Calculations on a Cd-for-Cu substitution in copper sesquioxide (Cu₂O₃) (#43) (1 in 12) with r²SCAN+rVV10 yield a calculated energy of the lowest unoccupied state relative to the highest occupied state of 0.000 eV.
Calculations on Sb substituting for Se (site 3 of 8) in HgZn7Se8 (Pm) (1 in 16) with DFT-HSE06 yield a calculated energy of the lowest unoccupied state relative to the highest occupied state of 0.000 eV.
Calculations on Pb substituting for As in TaAs (I41md) (1 in 18) with r²SCAN+rVV10 yield a calculated energy of the lowest unoccupied state relative to the highest occupied state of 0.000 eV.
With HISS, we obtain for Au substituting for W in CaWO4 (I41/a) (1 in 8) a calculated energy of the lowest unoccupied state relative to the highest occupied state of 0.813 eV, a total spin moment m_s of the cell of 3 Bohr magnetons and a largest local magnetic moment (spin contribution) of 0.545 Bohr magnetons.
With DSH, we obtain for a neutral Bi-site vacancy in BiCrF₆ (#148) (32-atom cell) a calculated energy of the lowest unoccupied state relative to the highest occupied state of 5.492 eV, a total spin moment m_s of the cell of 9 Bohr magnetons and a largest local magnetic moment (spin contribution) of 2.919 Bohr magnetons.
Calculations on a Sb-for-S substitution (next to 2 Ba, 3 K and 1 Th) in K₂BaThS₄ (#10) (1 in 16) with DD-r²SCANH yield a calculated energy of the lowest unoccupied state relative to the highest occupied state of 1.957 eV, a total spin moment m_s of the cell of 1 Bohr magnetons and a largest local magnetic moment (spin contribution) of 0.518 Bohr magnetons.
With rVV10, we obtain for a P-for-S substitution (site 2 of 2) in TiSn₄S₂Se₈ (#156) (1 in 6) a calculated energy of the lowest unoccupied state relative to the highest occupied state of 0.000 eV.
Calculations on neutral antisite Sn on the Cd sublattice in Sc₂CdSnO₆ (#146) (40-atom cell) with DFT-HSE06 yield a calculated energy of the lowest unoccupied state relative to the highest occupied state of 2.448 eV.
Calculations on a Ga-for-vanadium substitution in α-vanadia (1 in 8) with OFR2 yield a calculated energy of the lowest unoccupied state relative to the highest occupied state of 0.525 eV.
With DFT-HSE06, we obtain for a neutral Ga-site vacancy (site 4 of 6) in Ga₆P₃AsSb₂ (#156) (36-atom cell) (remark: doubtful: the moment doesn't fit the electron count, so bands are partly filled on this k-mesh) a calculated energy of the lowest unoccupied state relative to the highest occupied state of 0.000 eV, a total spin moment m_s of the cell of 1.999 Bohr magnetons and a largest local magnetic moment (spin contribution) of 0.186 Bohr magnetons.
Calculations on a vanadium-for-Al substitution (next to 1 N) in Al₆C₃N₂ (#166) (1 in 24) with DFT-HSE06 (remark: doubtful: the moment doesn't fit the electron count, so bands are partly filled on this k-mesh) yield a calculated energy of the lowest unoccupied state relative to the highest occupied state of 0.000 eV, a total spin moment m_s of the cell of 2.5 Bohr magnetons and a largest local magnetic moment (spin contribution) of 1.861 Bohr magnetons.
Calculations on a neutral Sn vacancy (site 5 of 6) in Si7GeSn6 (Imm2) (28-atom cell) with DFT-HSE06 yield a calculated energy of the lowest unoccupied state relative to the highest occupied state of 0.000 eV.